At the DFT (r2SCAN) level, Ba$_{2}$SnAsBi in No. 36 shows an E$_{form}$ of -0.94 eV atom⁻¹.

According to DFT (PBEsol), CuAgAl$_{2}$S$_{3}$Te in No. 1 (P1 ordering, 50% unlike pairs) has an E$_{form}$ of -0.58 eV atom⁻¹.

At the DFT (r2SCAN) level, PdRuF$_{6}$ in No. 147 (remark: doubtful: it includes the strain energy of another functional's geometry) shows an E$_{form}$ of -1.67 eV atom⁻¹.

According to DFT (PBEsol), TiNi$_{3}$SiGe in No. 187 has an E$_{form}$ of -0.32 eV atom⁻¹.

According to DFT (PBEsol), CaNiCl4 in I4/mcm has an E$_{form}$ of -1.43 eV atom⁻¹.

At the vdW-DF-cx level, Ag$_{3}$SF$_{2}$ in No. 71 shows an E$_{form}$ of -0.79 eV atom⁻¹.

According to DFT (r2SCAN), chalcopyrite MgGeAs$_{2}$ has an E$_{form}$ of -0.37 eV atom⁻¹.

At the hybrid DFT (HSE06) level, HfNbS$_{4}$ in No. 164 (remark: doubtful: it includes the strain energy of another functional's geometry) shows an E$_{form}$ of -1.38 eV atom⁻¹.